r2SCAN meta-GGA predicts that Er2Sc3S6 (C2/m) has a bulk modulus of 86 GPa. r2SCAN+rVV10 gives K3SnTe3 (P21/c, No. 14) a bulk modulus of 16 GPa. r2SCAN+U gives manganosite (MnO) a bulk modulus of 161 GPa. Experimentally, it has a bulk modulus of 148 GPa (halite, static compression). r2SCAN meta-GGA predicts that BiSc2O2 (I4/mmm) has a bulk modulus of 86 GPa. r2SCAN+U predicts that MgFeSiO4 (Pnma, No. 62) has a bulk modulus of 137 GPa. DFT (PBEsol) predicts that YTaGe (P4/nmm) has a bulk modulus of 115 GPa. r2SCAN meta-GGA predicts that KBePO4 (Pna21, No. 33) has a bulk modulus of 62 GPa. r2SCAN+rVV10 gives AgCuAl2S4 (I-4, No. 82) a bulk modulus of 82 GPa.